r2SCAN with HSE06's shift predicts that amorphous Ge22As19Se31Te28 (remark: a learned potential made the glass; this method failed a lab check: Tauc gap, between like materials) has a calculated Tauc band gap of 1.027 eV. r2SCAN predicts that Sb on Si's site in amorphous SiO2 (mean over sites) (remark: the same calculation in HSE06 failed its lab check; a learned potential made the glass) has an ε(+/0) − E_v of 1.81 eV, an ε(0/−) − E_v of 2.67 eV and an ε(+/−) − E_v of 2.24 eV.